Calculated properties

- single Rh interstitial in bond-switching amorphous SiO$_{2}$ of ordinary density, in the -1 charge state, mean over the most stable site of each cell: r2SCAN meta-GGA (remark: the glass is a bond-switching model) Bader charge of Rh -0.54 e, net spin moment 0.0 μB
- product complex of the gas-phase abstraction Rh(Me-amd)(CO)2 + O → Rh(CH3NC(CH3)NCH2)(CO)2 + OH, triplet; Me-amd: N,N'-dimethylacetamidinate: ωB97X-D3(BJ) C-H distance (bond that the reaction breaks) 3.89 Å, C-H Mayer bond order (bond that the reaction breaks) 0.00, O-H distance (bond that the reaction forms) 0.96 Å, O-H Mayer bond order (bond that the reaction forms) 0.97
- Si$_{2}$Cl$_{6}$(ads) on TiSi$_{2}$(111) (C54 phase, Si-terminated, precovered with CH$_{3}$ at 8.8 × 10¹⁴ cm⁻²), in-plane cell area 1.36 nm²: rev-vdW-DF2 (remark: the surface itself rearranges; may include a further rebuilding of the surface) net Bader charge on the adsorbate -0.01 e, work function change on adsorption -0.02 eV, highest harmonic wavenumber of the adsorbate 593 cm-1
- Si$_{3}$N$_{4}$/GaN structure with polar interfaces, N atom (bonded to 2 Si at 1.67 to 1.74 Å and 1 Ga at 1.97 Å; 2.7 Å from the defect's centre; 1.2 Å into the amorphous Si3N4 from the interface at the Ga face (0001) of GaN) at an N vacancy (charge +1; 3.4 Å into the amorphous Si3N4 from the interface at the Ga face (0001) of GaN) in a stack: PBEsol ΔSCF on HSE06 geometries (remark: atoms' shifts narrowly missed their lab check; one small model of the interface; includes this model's interface dipole) core-level N 1s binding-energy shift (relative to the mean line inside the GaN without the defect) 0.31 eV, initial-state part of the N 1s shift (relative to the mean line inside the GaN without the defect) -0.17 eV, final-state (screening) part of the N 1s shift (relative to the mean line inside the GaN without the defect) 0.48 eV
- monoclinic HfO2 (P21/c), N on O's site next to a vacancy of O, on the O site with 3 Hf neighbours at a mean 2.08 Å and the O site with 3 Hf neighbours at a mean 2.08 Å, net spin 0 μB at charge +3 and 1 μB at charge +2, in a metastable form at charge +2: HSE06 + one-dimensional multiphonon theory (remark: one charge is never the lowest (negative U); from an extrapolated curve; other routes probably dominate; depends on where the coupling is taken; such values missed their lab check badly, and real capture can be far faster) direct multiphonon capture cross-section at 300 K (electron capture at charge +3) 8e-16 cm², direct multiphonon capture cross-section at 150 K (electron capture at charge +3) 5.3e-16 cm², direct multiphonon capture cross-section at 450 K (electron capture at charge +3) 1.2e-15 cm², direct multiphonon capture coefficient at 300 K (electron capture at charge +3) 7.5e-09 cm³/s, activation energy of the capture cross-section near 300 K (electron capture at charge +3) 0.03 eV
- amorphous Nb2O5, one N2 molecule: transition-state theory on r²SCAN+rVV10 (remark: not checked against measurements; a learned potential made the glass; uncertain by an order of magnitude or more; a real film may be far more permeable; in some cells a lower path may be missing) log10 of the permeability in mol/(m s Pa) (dilute gas, 25 °C, median over 5 cells) -49.8, log10 of the permeability in mol/(m s Pa) (dilute gas, 200 °C, median over 5 cells) -37.1, log10 of the permeability in mol/(m s Pa) (dilute gas, 400 °C, median over 5 cells) -30.7
- MFM capacitor at V = 0 (film: Pca21 Hf$_{0.5}$Zr$_{0.5}$O$_{2}$ (001), both electrodes: IrO$_{2}$ (100) with O termination), 8 cation planes thick, ordered alloy, rutile IrO2 strained to fit the film, abrupt single-domain model, polarization counted from cubic fluorite, with 1/2 N added for each outermost cation at its top interface: PBEsol with a finer k-mesh on r²SCAN+rVV10 geometries (remark: not checked against measurements; an electrode reconstructed) energy difference between the polarities (polarized up minus down) -0.24 J/m²
- alpha-titanium (P6$_{3}$/mmc), palladium–vacancy pair moving on the titanium sublattice, path: the lowest for long-range travel within one plane: RPBE (remark: a rival form or path lies close; the same calculation in PBEsol missed its lab check) migration volume (positive if pressure raises the barrier) 1.9 Å³, slope of the migration barrier with tensile biaxial strain in the (001) plane -17 meV/%, slope of the migration barrier with tensile strain under uniaxial stress along [100] (minimum over orientations) -29 meV/%, slope of the migration barrier with tensile strain under uniaxial stress along [100] (maximum over orientations) 43 meV/%
- α-quartz SiO$_{2}$(0001), geminal silanol density 9.7 nm⁻², band of the O-H stretch of hydrogen-bonded OH bonded to Si (the lower in wavenumber of 2 such; one mode per cell) at the reacting site after the step O-H* + SiMe3(NMe2) → O-SiMe3* + HNMe2, in-plane cell area of 1.4 nm²: DFT (PBEsol) (remark: the product may have lower forms) mean length of the stretching bonds 1.009 Å
- subsurface O interstitial in Ru(0001), oxygen overlayer of 15.7 atoms/nm² (9 per cell), most loosely bound atom at its most stable interstitial site 2.15–4.3 Å deep, others left adsorbed: rev-vdW-DF2 vibrational frequency of O in the fixed host (lowest of three modes) 600 cm⁻¹, vibrational frequency of O in the fixed host (middle of three modes) 616 cm⁻¹, vibrational frequency of O in the fixed host (highest of three modes) 732 cm⁻¹
- non-crystalline In-Zn oxide of metal composition In:Zn = 2:1, O atom (bonded to 2 In and 2 Zn; 3.89 Å from the defect) at an O vacancy (charge 0; the missing O was bonded to 3 In and 1 Zn; nearest metals In at 1.6 Å, In at 2.1 Å, In at 2.4 Å, Zn at 2.7 Å and In at 3.7 Å): r2SCAN meta-GGA (remark: such values missed their lab check; a learned potential made the glass; it may ionize in a larger cell) quadrupole coupling C_Q of ¹⁷O -1.05 MHz, field-gradient asymmetry η 0.52
- amorphous Al$_{2}$O$_{3}$ with an areal fluorine density of 7.2 atoms/nm², etch step HF(g) → F (on 1 Al) + H (on 1 O), with the surface's O-Al and O-Al parted (HF splitting its H-F bond, starting over Al and O), simulation cell of 1.11 nm²: r²SCAN+rVV10 (remark: not checked against measurements; one patch of a glass that a learned potential made; other bonds change too; the surface is metastable, as it has a lower form) energy of the same dissociation (from the separated reactants to its lowest product found, which may be bonded otherwise than in the equation) -2.09 eV
- Sn at the coincidence interface of Rh(111) with Si-terminated 3C-SiC(111), one solute atom per 0.75 nm², matched at 4:3 surface cells, rotated by 30°, SiC strained by 0.7% and 0.7%: r2SCAN meta-GGA (remark: not checked against measurements; an idealized interface, with no sites tried inside the SiC) segregation energy from a substitutional site in bulk Rh (negative if bound) (most stable site) -0.12 eV
- amorphous form of In$_{2}$O$_{3}$, O atom (bonded to 4 In; 3.22 Å from the defect) at an O vacancy (charge +2; the missing O was bonded to 3 In; nearest metals In at 2.0 Å, In at 2.1 Å, In at 2.2 Å, In at 3.4 Å and In at 3.6 Å): LAK on r²SCAN geometries (remark: such values missed their lab check; a learned potential made the glass; the sign means little, as η is near 1) quadrupole coupling C_Q of ¹⁷O -2.60 MHz
- N interstitial diffusion within the plane of the Σ5 (210)[001] symmetric tilt GB in CsCl-type NiAl: RPBE (remark: not checked against measurements) migration barrier (along [001]) 0.63 eV, migration barrier (along [1-20]) 1.69 eV, migration barrier in the easiest direction minus the bulk's 0.23 eV, migration barrier in the easiest direction minus the bulk's, plus the segregation energy -1.41 eV
- polar Pca2₁ phase of HfO$_{2}$ with 3.12 cat.% La and 3.12 cat.% V, zero stress, single Hf$_{30}$LaVO$_{64}$ SQS, homogeneous polarization switching via the tetragonal phase: DFT (PBEsol) (remark: the same calculation in r2SCAN+rVV10 missed its lab check; the tetragonal structure is distorted; real films switch at far lower fields) intrinsic coercive field from the path's steepest slope (forward) 17.7 MV/cm, intrinsic coercive field from the path's steepest slope (backward) 13.4 MV/cm